amorphous SiO2 film surface with an areal OH density of 4.1/nm², reaction OH* + Si(nBu)(OH)3 → C4H11O3Si* + H2O (Si(nBu)(OH)3 = butyltrihydroxysilane), surface cell area 1.45 nm², p = 10 Pa / transition-state theory on ωB97M-V//r²SCAN+rVV10 (remark: r2SCAN+rVV10 missed its lab check on sticking probabilities; one patch of a glass that a learned potential made; the adsorbed and transition states count from slightly different forms of the surface; the reference surface relaxed to a lower form; the slab has a lower form; with estimated vibrations) / log10(net TOF / s⁻¹) at 150 °C, without competing reactions -3.9 / log10(net TOF / s⁻¹) at 250 °C, without competing reactions -3.6 / log10(net TOF / s⁻¹) at 350 °C, without competing reactions -3.5 / log10(net TOF / s⁻¹) at 450 °C, without competing reactions -3.4
bare amorphous InGaZnO4, N atom (bonded to H and 2 C, and to Zn of the surface; donating an H bond to O) of intact adsorbed HNMe2, coverage 0.86 per nm² / PBEsol ΔSCF on r²SCAN+rVV10 geometries (remark: its lab check passed, but had no case like this; one small patch, and a learned potential made the glass) / N 1s XPS binding energy referred to the vacuum level of the surface before adsorption and calibrated to a single measured peak 406.13 eV
monoclinic HfO2 (space group P21/c, No. 14), tensile loading ∥ [100], lateral and shear stresses relaxed, baddeleyite structure, a < b < c, monoclinic angle β = 100° / r²SCAN / smallest hafnium–oxygen separation at maximum stress between atoms that were neighbours at zero strain 2.06 angstrom / max. Hf-O interatomic distance at max. stress (zero-strain neighbor list) 2.29 angstrom / d_min(O–O) at peak stress (neighbor pairs of the unstrained lattice) 2.54 angstrom / max. O-O interatomic distance at max. stress (zero-strain neighbor list) 2.65 angstrom
Si(111) with a single hydrogen atom chemisorbed on each first-layer silicon atom, etch step (*Si)3SiH + CF3(g) → (*Si)3Si• + CHF3(g) (CF3• taking H), 1.15 nm² surface cell / HSE06-D3(BJ)//r²SCAN+rVV10 (remark: its k-points omit Γ, so the gap may be too wide) / calculated energy gap E_g of the thin slab with its surface states prior to the reaction 1.85 eV / pre-reaction highest occupied energy level of the slab with respect to vacuum -5.27 eV / lowest unoccupied level of the slab relative to the vacuum level before reaction -3.42 eV / calculated E_g (thin slab with surface states, after the step, any gaseous product desorbed) 1.50 eV / vacuum-aligned highest occupied level of the product slab, free of gaseous products -5.30 eV / lowest unoccupied energy level of the slab relative to vacuum after the reaction step and removal of any gaseous product -3.79 eV